Calculated properties

DFT-r2SCAN predicts that triclinic BaBiO(AsO4) (P-1, #2) has an ωLO,max of 871 cm⁻¹. DFT-r2SCAN predicts that triclinic La3Y5O12 (P1, #1) (remark: without LO-TO splitting) has a highest optical phonon frequency at Γ of 567 cm⁻¹. DFT-r2SCAN predicts that hexagonal Gd2O3 has a Gd-projected mean phonon frequency of 139 cm⁻¹ and an O-projected mean phonon frequency of 381 cm⁻¹. DFT-r2SCAN predicts that monoclinic Ca3Al2P4 (C2/c, #15) has a centre wavenumber of the strongest Raman band of 335 cm⁻¹, an integrated intensity of the strongest Raman line as a percentage of the total of 26, a scattering efficiency of the most intense Raman band of 500 ×10⁻⁹ per cm per sr, a summed Raman efficiency ΣS_i (all peaks) of 1900 ×10⁻⁹ per cm per sr and an average high-frequency dielectric constant ε∞ of 7.68. DFT-r2SCAN gives tetragonal Zr2RuPdBi2 (I-42d, #122) a conduction-band Fröhlich electron–phonon coupling constant of 0.303, an electron-polaron binding energy Eb of 8.1 meV, a polaron effective mass m*p (electron) of 0.74 m₀, a hole Fröhlich coupling constant of 0.272, a hole polaron binding energy of 7.3 meV and an average LO phonon energy of 27 meV. DFT-r2SCAN predicts that triclinic PdGaF6 (P-1, #2) (at T = 600 K) has a phonon thermal conductivity in the a direction inside one 100 nm grain of 3.8 W/(m K), a b-axis lattice thermal conductivity of a single 100 nm grain of 3.2 W/(m K) and a κL along c in a single 100 nm grain of 4.7 W/(m K). HSE06 + SOC predicts that RuPSe (P21/c) has an intrinsic electrical conductivity in the most conductive direction divided by the relaxation time at 600 K of 0.0044 ×10¹⁸ per Ω m s, an intrinsic electrical conductivity in the most conductive direction divided by the relaxation time at 900 K of 0.11 ×10¹⁸ per Ω m s, a σ/τ (no doping, second principal direction, T = 600 K) of 0.0014 ×10¹⁸ per Ω m s, a σ/τ (no doping, second principal direction, T = 900 K) of 0.034 ×10¹⁸ per Ω m s, an intrinsic conductivity per relaxation time σ/τ at 600 K along the least conductive axis of 0.0012 ×10¹⁸ per Ω m s and an intrinsic conductivity per relaxation time σ/τ at 900 K along the least conductive axis of 0.031 ×10¹⁸ per Ω m s. DFT-HSE06 gives the Se 3d5/2 level in tetragonal AgMg2AlSe4 (I-42m, #121) a core-level binding energy referenced to the VBM of 52.32 eV.